| Crystal | Symmetry | Case | Method | Remark | Result |
|---|---|---|---|---|---|
| Zr2Ge3SiN8 | R3m | Sb substituting for Si, 1 in 4 | hybrid DFT (HSE06) | doubtful: it includes the strain energy of another functional's geometry | substitution energy 3.9 eV |
| IrCo6Pt | P-6m2, #187 | neutral missing Co atom (VCo) (site 1 of 2), supercell size: 24 atoms, reference: pure elements | hybrid DFT (HSE06) | doubtful: it includes the strain energy of another functional's geometry | formation energy 0.8 eV |
| Pt3Cu4 | I4/mmm, #139 | - | MEAM (force field) | - | shear modulus (Hill average) 55.26 GPa; Young's modulus (Hill average) 150.2 GPa; elastic constant C11 277.1 GPa; elastic constant C12 153.6 GPa; elastic constant C13 150.0 GPa; elastic constant C33 185.9 GPa |
| K3Ir2O6 | R-3 | neutral Ir vacancy (site 1 of 3), 44-atom cell | DFT (PBEsol) | doubtful: differences from other cells or methods may come from unequal k-meshes, smearings or other settings | largest spin moment on one atom 0.812 μB |
| Pt5S2Se3Te5 | P3m1 | - | DFT (LDA) | - | density of states within about 0.4 eV of the Fermi level 0.333 states/eV per atom |
| TiIrSi | Pnma, #62 | substitutional Co impurity at the Ti site (CoTi), 1 in every 8 substituted | hybrid DFT (HSE06) | doubtful: the cells may be in different spin or electronic states, so their differences needn't come from the stated change | density of states within about 0.4 eV of the Fermi level 0.275 states/eV per atom |
| Pd2InGa2 | Cm, #8 | - | SevenNet-l3i5 (machine-learned potential) | - | energy of mixing from Pd2In3 and Pd2Ga3 in the P-3m1 structure 12.87 meV/atom |
| CdSn2Te3 | I4/mmm, #139 | (1 0 0) surface plane, 6.6 Å thick | DFT (r2SCAN) | - | surface energy 0.4 J/m2 |
| Mo2GaC MAX phase | - | substitutional Se impurity at the C site (SeC), 1 in every 8 substituted | DFT (r2SCAN) | - | lattice constant a 3.097 Å; lattice constant c 13.24 Å; mean distance from the doped site to its 6 nearest neighbours 2.500 Å; change in volume per atom 3.817 % |
| rutile vanadium(IV) oxide | P4_2/mnm, #136 | substitutional Co impurity at the vanadium site (Co_{V}), dopant: Co, 25% | hybrid DFT (HSE06) | - | net spin moment of the cell 1.999 μB; largest spin moment on one atom 0.901 μB |
| ZrW2MoS8 | Pmm2, #25 | - | optB88-vdW | - | density of states within about 0.4 eV of the Fermi level 0.283 states/eV per atom |
| CaMg2PBi | P3m1, #156 | - | hybrid DFT (HSE06) | - | calculated smallest direct gap 1.203 eV; hole mass (harmonic mean over directions) 0.225 m_e |
| CuAlTe2 | - | sheet | HSEsol | - | ionization potential 5.2 eV |
| ordered Cd0.5Zn0.5S0.625Te0.375 | P3m1, #156 | neutral missing Te atom (VTe) (next to 4 Zn), supercell size: 48 atoms, reference: pure elements | MACE-MPA-0 (machine-learned potential) | - | formation energy 3.3 eV |
| BaYCuSe3 | P2_1/m, #11 | (0 1 0) surface plane, 4.1 Å thick | r2SCAN+SOC | doubtful: it includes the strain energy of another functional's geometry | surface energy 0.6 J/m2 |
| PtTa2S4Se2 | C2/m | sheet, 1 layer | DFT (LDA) | - | work function 5.5 eV |